Computed values

* NbW2Mo in Pm: PBE average DOS within approximately ±0.2 eV of the Fermi level 0.428 states/eV per atom, average band velocity magnitude at E_F 7.421 10⁵ m/s
* ordered Ti0.5Hf0.5N in P-6m2: PBEsol average DOS within approximately ±0.2 eV of the Fermi level 0.494 states/eV per atom, average band velocity magnitude at E_F 4.995 10⁵ m/s
* Ni5Al3 in Cmmm: PBEsol average DOS within approximately ±0.2 eV of the Fermi level 0.472 states/eV per atom
* TaZrC in P3m1: optB88-vdW average DOS within approximately ±0.2 eV of the Fermi level 0.984 states/eV per atom, average band velocity magnitude at E_F 2.846 10⁵ m/s